Computed values

[py-sc-fermi, on r2SCAN's energies with HSE06's band edges] CdSb2O6 (P-31m, #162): Fermi energy E_F above the valence band maximum at 700 K = 1.93 eV, log10 of the free hole concentration in cm⁻³ at 700 K = 7.7